According to r2SCAN+rVV10, NiCa (P6_3/mmc, No. 194) has an ε2 at 3 eV excluding the intraband (Drude) term of 8.8 and an ε2 at 5 eV excluding the intraband (Drude) term of 2.7.

At the DFT (r2SCAN) level, AlPdRuSc (Pmmm, No. 47) shows an ε2 at 3 eV excluding the intraband (Drude) term of 13 and an ε2 at 5 eV excluding the intraband (Drude) term of 10.

According to DFT (r2SCAN), MnRuIr2 (I4/mmm) has an ε2 at 0.5 eV excluding the intraband (Drude) term of 110, an ε2 at 0.75 eV excluding the intraband (Drude) term of 72, an ε2 at 1 eV excluding the intraband (Drude) term of 61, an ε2 at 1.25 eV excluding the intraband (Drude) term of 56, an ε2 at 1.5 eV excluding the intraband (Drude) term of 55 and an ε2 at 2 eV excluding the intraband (Drude) term of 46.

According to DFT (r2SCAN), IrYbGe (Pnma, No. 62) has an ε2 at 0.5 eV excluding the intraband (Drude) term of 61, an ε2 at 0.75 eV excluding the intraband (Drude) term of 35, an ε2 at 1 eV excluding the intraband (Drude) term of 28, an ε2 at 1.25 eV excluding the intraband (Drude) term of 23, an ε2 at 1.5 eV excluding the intraband (Drude) term of 20 and an ε2 at 2 eV excluding the intraband (Drude) term of 15.

According to DFT (r2SCAN), Pd6Sn2Sb (P-62m) has an ε2 at 3 eV excluding the intraband (Drude) term of 8.6 and an ε2 at 5 eV excluding the intraband (Drude) term of 6.5.

At the DFT (r2SCAN) level, ZnPd7Ba2P3 (I-4m2, No. 119) shows an ε2 at 3 eV excluding the intraband (Drude) term of 8.5 and an ε2 at 5 eV excluding the intraband (Drude) term of 5.3.

At the DFT (r2SCAN) level, U6Ni (I4/mcm) shows an ε2 at 0.5 eV excluding the intraband (Drude) term of 201, an ε2 at 0.75 eV excluding the intraband (Drude) term of 136, an ε2 at 1 eV excluding the intraband (Drude) term of 93, an ε2 at 1.25 eV excluding the intraband (Drude) term of 71, an ε2 at 1.5 eV excluding the intraband (Drude) term of 57 and an ε2 at 2 eV excluding the intraband (Drude) term of 40.

At the DFT (r2SCAN) level, W2NbTa6 (C2/m, No. 12) shows an ε2 at 0.5 eV excluding the intraband (Drude) term of 97, an ε2 at 0.75 eV excluding the intraband (Drude) term of 61, an ε2 at 1 eV excluding the intraband (Drude) term of 30, an ε2 at 1.25 eV excluding the intraband (Drude) term of 17, an ε2 at 1.5 eV excluding the intraband (Drude) term of 13 and an ε2 at 2 eV excluding the intraband (Drude) term of 16.

At the DFT (r2SCAN) level, TaRhP (P-62m) shows an ε2 at 0.5 eV excluding the intraband (Drude) term of 65, an ε2 at 0.75 eV excluding the intraband (Drude) term of 44, an ε2 at 1 eV excluding the intraband (Drude) term of 32, an ε2 at 1.25 eV excluding the intraband (Drude) term of 33, an ε2 at 1.5 eV excluding the intraband (Drude) term of 28 and an ε2 at 2 eV excluding the intraband (Drude) term of 21.

According to DFT (r2SCAN), Ga2Ag5Mg4 (C2/m, No. 12) has an ε2 at 0.5 eV excluding the intraband (Drude) term of 111, an ε2 at 0.75 eV excluding the intraband (Drude) term of 65, an ε2 at 1 eV excluding the intraband (Drude) term of 43, an ε2 at 1.25 eV excluding the intraband (Drude) term of 28, an ε2 at 1.5 eV excluding the intraband (Drude) term of 24 and an ε2 at 2 eV excluding the intraband (Drude) term of 20.

At the r2SCAN+rVV10 level, Y3La4SrSe8 (R-3m, No. 166) shows an ε2 at 3 eV excluding the intraband (Drude) term of 1.1 and an ε2 at 5 eV excluding the intraband (Drude) term of 6.6.

According to DFT (r2SCAN), Rh9Y2La (R-3m, No. 166) has an ε2 at 3 eV excluding the intraband (Drude) term of 15 and an ε2 at 5 eV excluding the intraband (Drude) term of 7.6.